We ran DFT (r2SCAN) on a neutral vacancy on the Sr sublattice in monoclinic strontium tin oxide in P2₁/m (30-atom cell) and found that its net spin magnetic moment per cell is 2 Bohr magnetons and its max. atomic spin moment ms is 0.598 Bohr magnetons.
When a neutral vacancy on the O sublattice (site 5 of 5) in triclinic K₂N₂O₅ in P1 (54-atom cell) is calculated with DFT-PBEsol, the net spin magnetic moment per cell is 2 Bohr magnetons and the max. atomic spin moment ms is 0.604 Bohr magnetons.
When Sn substituting for Al in Ce3AlC in Pm-3m (1 in 8) is calculated with PBEsol+SOC, the net spin magnetic moment per cell is 8.435 Bohr magnetons, the max. atomic spin moment ms is 0.313 Bohr magnetons and the maximum absolute site-resolved orbital moment m_orb is 0.150 Bohr magnetons.
We ran DFT (LDA) on a neutral Cs vacancy (site 1 of 2) in Cs3KCl4 in Cmmm (32-atom cell) (remark: doubtful: the moment doesn't fit the electron count, so bands are partly filled on this k-mesh) and found that its net spin magnetic moment per cell is 0.643 Bohr magnetons and its max. atomic spin moment ms is 0.097 Bohr magnetons.
We ran DFT (r2SCAN) on O substituting for F (site 1 of 2) in Rb3SbF6 in R3 (1 in 24) and found that its net spin magnetic moment per cell is 1 Bohr magnetons and its max. atomic spin moment ms is 0.299 Bohr magnetons.
When an In-for-Ta substitution in orthorhombic ditantalum pentoxide in Pmmn (12.5% In) is calculated with DFT-PBEsol (remark: doubtful: the moment doesn't fit the electron count, so bands are partly filled on this k-mesh), the net spin magnetic moment per cell is 0.720 Bohr magnetons and the max. atomic spin moment ms is 0.119 Bohr magnetons.
We ran DFT-PBEsol on a neutral Cd vacancy in K4CdBi2 in R-3m (28-atom cell) (remark: doubtful) and found that its net spin magnetic moment per cell is 0.229 Bohr magnetons and its max. atomic spin moment ms is 0.049 Bohr magnetons.
When a Co-for-Zn substitution in ilmenite-type zinc metasilicate in R3̄ (1 in 8) is calculated with DFT (r2SCAN), the net spin magnetic moment per cell is 3 Bohr magnetons and the max. atomic spin moment ms is 2.603 Bohr magnetons.
When a neutral Al vacancy (site 1 of 2) in Y3AlO6 in R-3 (40-atom cell) is calculated with DFT (LDA), the net spin magnetic moment per cell is 3 Bohr magnetons and the max. atomic spin moment ms is 0.314 Bohr magnetons.
When a Ge-for-W substitution in 2H-tungsten(IV) telluride in P6₃/mmc (1 in 8) is calculated with HLE17 (remark: doubtful), the net spin magnetic moment per cell is 0.222 Bohr magnetons and the max. atomic spin moment ms is 0.027 Bohr magnetons.
We ran WC on a neutral P-on-Ga antisite defect (site 1 of 2) in orthorhombic InGa₂AlP₄ in Amm2 (32-atom cell) (remark: doubtful) and found that its net spin magnetic moment per cell is 0.221 Bohr magnetons and its max. atomic spin moment ms is 0.036 Bohr magnetons.
We ran DFT (r2SCAN) on a neutral As vacancy in wurtzite AlAs in P63mc (48-atom cell) and found that its net spin magnetic moment per cell is 0.998 Bohr magnetons and its max. atomic spin moment ms is 0.146 Bohr magnetons.